First-principles data

P42/nmc HfO2 with Se replacing 3.12% of the anions (variable-cell relaxation to zero stress, Hf32O62Se2 supercell) was studied in GGA-PBEsol (remark: the same calculation in r2SCAN+rVV10 missed its lab check; the tetragonal cell is distorted, and is tetragonal only on average), where its ΔE vs. Pca2_1 equals 37.7 meV per formula unit.
Within r2SCAN+rVV10, antipolar orthorhombic (Pbca) HfO2 with La on 12.5% of the cation sites and compensating vacancies on 3.12% of the O sites, with the dopants filling adjacent cation planes in turn, normal to the polar phase's c axis (stress-free, Hf28La4O62 cell) (remark: not checked against measurements; the polar phase is strongly distorted) is found to have a ΔE vs. Pca2_1 of -16.4 meV per formula unit.